CO2 in P6222 by GGA-PBE (remark: doubtful: it includes the strain energy of another functional's geometry) => enthalpy of formation -0.56 eV atom⁻¹